HSE06 hybrid DFT gives the (201) AlSr3As3 surface in Cmce (terminated by Sr over As, Sr, As, Al, Sr, As and Sr, from the bulk band edges) an EA of 2.1 eV.

r2SCAN meta-GGA predicts that the (011) surface of weberite-type La3TaO7 in Cmcm (ending in O over 2 O, from the bulk band edges) has an EA of 1.8 eV.

HSE06 hybrid DFT predicts that the (10-11) CaSr2O3 surface in P-3m1 (terminated by half a plane of Sr over O and Ca, from the bulk band edges) has an EA of -0.8 eV.

r2SCAN meta-GGA predicts that the (10-10) silver monofluoride surface in P6_3/mmc (terminated by half a plane of F over Ag, from the bulk band edges) has an EA of 6.0 eV.

HSE06 hybrid DFT gives the (0001) surface of 3R-MoS2 in R3m (ending in S over Mo, from the bulk band edges) an EA of 4.2 eV. Experiment gives MoS2 (P63/mmc) an electron affinity of 4 eV.

r2SCAN meta-GGA predicts that the (10-10) Cd2CaP2 surface in P-3m1 (terminated by half a plane of Ca over CdP, from the bulk band edges) has an EA of 1.9 eV.

r2SCAN meta-GGA predicts that the (100) Cu2SiS3 surface in Cmc2_1 (terminated by CuS over SiS, from the bulk band edges) has an EA of 3.5 eV.

HSE06 hybrid DFT gives the (11-1) surface of Cu2Ga2SeS3 in C2 (ending in Cu over GaS2, from the bulk band edges) an EA of 4.0 eV.

r²SCAN+rVV10 predicts that the (100) Ca3AsBr3 surface in Pm-3m (terminated by CaBr2 over Ca2AsBr, from the bulk band edges) has an EA of 2.3 eV.

HSE06 hybrid DFT gives the (010) Sn3Zn3Cu6Se4S8 surface in Cm (terminated by Cu6S6 over Zn3Sn3Se4S2, from the bulk band edges) an EA of 5.2 eV.

HSE06 hybrid DFT predicts that the (107) surface of Ba3Sr4O7 in Immm (ending in O over Ba3Sr4O5, from the bulk band edges) has an EA of 0.1 eV.

r2SCAN meta-GGA predicts that the (310) AlZn2O2N surface in Cmc2_1 (terminated by ZnO over ZnAlON, from the bulk band edges) has an EA of 4.1 eV.

r²SCAN+U predicts that the (001) surface of Sr2Cr3O8 in P-1 (ending in Sr over 4 O, from the bulk band edges) has an EA of 1.4 eV.

HSE06 hybrid DFT predicts that the (110) SnIn2Te surface in I-42d (terminated by In over SnTe, from the bulk band edges) has an EA of 4.4 eV.

r2SCAN meta-GGA gives the (11-1) strontium pyrovanadate surface in C2/m (terminated by 2 O over V, from the bulk band edges) an EA of 3.6 eV.

HSE06 hybrid DFT predicts that the (001) surface of AgCuHgSiSe4 in I-4 (ending in Cu (out of AgCu) over 2 Se, from the bulk band edges) has an EA of 4.6 eV.

HSE06 hybrid DFT gives the (111) cubic FeKRb2F6 surface (terminated by half a plane of K over Rb, from the bulk band edges) an EA of 0.9 eV.

HSE06 hybrid DFT gives the (001) Cd3Hg2SeS4 surface in I-4m2 (terminated by half a plane of Hg over Se, from the bulk band edges) an EA of 4.7 eV.

r2SCAN meta-GGA predicts that the (110) surface of Mg2C3 in Pnnm (ending in Mg over C, from the bulk band edges) has an EA of 1.4 eV.

r2SCAN meta-GGA predicts that the (001) Gd2ZnS2O14Te2 surface in P-1 (terminated by half a plane of Zn over O, from the bulk band edges) has an EA of 2.2 eV.

HSE06 hybrid DFT predicts that the (110) ordered Mg0.2Cd0.8O surface in I-4 (terminated by half a plane of O over Cd and O, from the bulk band edges) has an EA of 4.7 eV.

r2SCAN meta-GGA gives the (100) surface of Sr6HfO8 in Fm-3m (ending in O over Sr4O2, from the bulk band edges) an EA of 0.0 eV.

HSE06 hybrid DFT predicts that the (001) Mg2Si5N8 surface in Cc (terminated by Si over N, from the bulk band edges) has an EA of 1.7 eV.

HSE06 hybrid DFT gives the (100) Mn3Co2O8 surface in Pmn2_1 (terminated by Mn (out of MnO) over O (out of MnO) and O, from the bulk band edges) an EA of 3.7 eV.

HSE06 hybrid DFT predicts that the (110) surface of ThTi2O6 in C2/c (ending in O over O and ThTiO, from the bulk band edges) has an EA of 2.6 eV.

r2SCAN meta-GGA gives the (010) V2AuS4 surface in Imm2 (terminated by Au over 2 S, from the bulk band edges) an EA of 4.5 eV.

r²SCAN+U predicts that the (110) surface of Sr3Ti2VO9 in C2/m (ending in half a plane of O over SrVO, from the bulk band edges) has an EA of 4.4 eV.

HSE06 hybrid DFT predicts that the (010) surface of InSb(P2O7)2 in Pna21 (ending in O over O and PO, from the bulk band edges) has an EA of 5.8 eV.

r2SCAN meta-GGA gives the (100) Sc2BaSi3O10 surface in P2_1/m (terminated by 2 O over O, from the bulk band edges) an EA of 1.4 eV.

HSE06 hybrid DFT predicts that the (110) surface of InS in Pnnm (ending in S over S and In, from the bulk band edges) has an EA of 4.0 eV.

HSE06 hybrid DFT gives the (010) K3OCl surface in Pnma (terminated by KCl over K, from the bulk band edges) an EA of 0.8 eV.

HSE06 hybrid DFT gives the (011) TiNa2Cl4 surface in Pbam (terminated by NaCl over Cl, from the bulk band edges) an EA of 1.7 eV.